Calculated properties

* bare TiN(100), C atom (bonded to 2 O and C, and to N of the surface) of intact adsorbed tBuCOOH, coverage 0.86 per nm²: PBEsol ΔSCF on r2SCAN+rVV10 geometries (remark: not checked against measurements; at best metastable, as a reacted form is lower; the hole is probably overscreened in this small cell) core-level C 1s binding-energy shift (relative to C bonded to 2 O and C in gaseous tBuCOOH, after adding the adsorbate-free surface's work function) -3.16 eV
* the aqueous equilibrium [Cr(NH3)2(H2O)4]³⁺ ⇌ [Cr(NH3)2(OH)(H2O)3]²⁺ + H⁺: r2SCAN-D4/SMD//B3LYP-D4 with no outer waters and a literature proton hydration energy (remark: the same calculation in ωB97M-V/SMD missed its lab check; the method's mean absolute error on like measurements is 4.0 log units) dissociation constant (pKa, 25 °C) -3.3
* Ni at the (101̄1)[12̄10] symmetric tilt boundary in hexagonal close-packed Ru, substitutional at Ru site, 7.6 solute atoms/nm²: PBEsol + Landauer transport (remark: the same calculation in r2SCAN missed its lab check on pure metals' clean boundaries; may not be converged) change in specific resistance relative to the clean grain boundary 0.084 fΩ m², ASR (area-specific resistance) 0.368 fΩ m², average electron reflection coefficient 37.3 %, area-normalised Landauer conductance, G/A 1.013 ×10¹⁵ S/m²
* gas-phase reaction VF4 + H2O → VF3(OH) + HF: PBE0-D3(BJ) (remark: not checked against measurements) reaction enthalpy at 298 K 20.1 kJ mol⁻¹, molar reaction entropy Δ_rS_m at 298 K and 1 bar 3 J/(mol K)
* wz-AlN:Be,Hf with 16.7% Be and 16.7% Hf as percentages of all cation sites, fully relaxed Al₃₂Be₈Hf₈N₄₈ supercell, one special quasi-random structure: r2SCAN+rVV10 mean Bader net atomic charge on aluminum 2.50 e, mean Bader net atomic charge on beryllium 1.73 e, mean Bader net atomic charge on hafnium 2.33 e, mean Bader net atomic charge on nitrogen -2.34 e
* a-InGaZnO (In:Ga:Zn = 1:2:1), Ga atom (bonded to 4 O; 3.03 Å from the defect) at an O vacancy holding two H (charge +2; as one H on metal and a hydroxyl; the missing O was bonded to 1 In, 2 Ga and 1 Zn; nearest metals Zn at 1.8 Å, In at 2.0 Å, Ga at 2.4 Å, Ga at 2.8 Å and Ga at 3.2 Å): r2SCAN (remark: not checked against measurements; a learned potential made the glass; includes a lasting rearrangement of the glass; without the cell's charged background, about 0.2 eV higher per unit of positive charge; with the core hole its sign may differ) initial-state gallium 1s core-electron binding energy minus its mean value in the film without defects -0.12 eV, initial-state Ga 1s core-level binding energy shift relative to the same atom in the defect-free structure 0.07 eV
* neutral He atom interacting with a neutral Ca atom in vacuum, lowest electronic state located, positive if the negative end points away from Ca: scalar-relativistic r2SCAN dipole moment function μ(R) at R = 3.25 Å -0.87 D, dipole moment function μ(R) at R = 3.5 Å -0.60 D, dipole moment function μ(R) at R = 3.75 Å -0.41 D
* bare CoSi₂(111) slab whose topmost trilayer is Si–Co–Si, surface Co atom (bonded to 7 Si, and to Ta of the adsorbate; 0.3 Å below the adsorbate-free surface's top heavy atom) beside intact adsorbed TaCl5, adsorption density 0.91 nm⁻²: r2SCAN ΔSCF on r2SCAN+rVV10 geometries (remark: its lab check passed, but had no case like this; at best metastable, as a reacted form is lower) Co 2p3/2 binding energy shift relative to the substrate peak 0.22 eV, initial-state contribution to the Co 2p3/2 core-level shift relative to the substrate peak 0.36 eV, final-state component of the Co 2p3/2 CLS (referenced to the substrate line) -0.14 eV